r2SCAN+rVV10 run on tetragonal TaP(001)/cubic RbI(100) interface (remark: this method failed a lab check: work of separation) finished: ideal work of separation (W_sep) = 0.30 J m⁻²
DFT-r2SCAN run on Cd₂Sm in P6/mmm finished: formation enthalpy = -0.40 eV per atom